Computed values

Calculations on a neutral Sn vacancy defect (site 1 of 4) in tetragonal ordered Sn0.5Ge0.0625Si0.4375 in P-4 (pure-element reservoirs, 32-atom supercell) with PBEsol yield an energy of formation of 3.02 eV.

Calculations on a 2D sheet of ordered AuBr0.5I0.5 with LDA (remark: doubtful) yield an electron affinity χ of 3.21 eV.

Calculations on an Ag-for-Pd substitution (4-fold site) in orthorhombic Pd3La2MgAs4 in C222 (on 1 of 9 sublattice sites) with PBEsol yield a near-Fermi-level density of states (DOS, window half-width ≈ 0.4 eV) of 0.317 states/eV per atom.

With LDA, we obtain for a 2D sheet of monoclinic CrHfS2Te2 in P2/m (1 monolayer) (remark: doubtful: it includes the strain energy of another functional's geometry) a ΔHf of -0.67 eV/atom.

Calculations on tetragonal Ga3NP2(1 0 0) in I-4m2 (thickness t = 3.6 Å) with PBEsol+D3 yield a theoretical lowest direct bandgap of 1.055 eV.

With PET-OMat-S (machine-learned potential), we obtain for orthorhombic AgAsS(0 0 1) in Pnma (thickness t = 11.8 Å) a surface energy of 0.70 J m-2.

With vdW-DF2, we obtain for monoclinic PtFe(1 0 0) in C2/m (thickness t = 4.3 Å) (remark: doubtful: it includes the strain energy of another functional's geometry) a surface energy of 1.32 J m-2.

Calculations on tetragonal Mo2WO6(0 0 1) in P4_2/mnm (thickness t = 16.2 Å) with TASK yield a theoretical Eg of 0.00 eV.

Calculations on monoclinic Cu2GeTe3 in Cm with PBEsol yield a near-Fermi-level density of states (DOS, window half-width ≈ 0.4 eV) of 0.235 states/eV per atom.

With r2SCAN, we obtain for tetragonal ZnPt2Rh(1 0 0) in I4/mmm (thickness t = 7.7 Å) a WF of 5.11 eV.

With PBEsol, we obtain for a neutral Cl vacancy defect in cubic InLiFr2Cl6 in Fm-3m (cell size N_atoms = 30) a cell spin magnetic moment of 1 Bohr magnetons and a largest atomic spin magnetic moment of 0.272 Bohr magnetons.

With HSEsol, we obtain for monoclinic Al2In2PSb3 in Cm a theoretical Eg of 0.81 eV.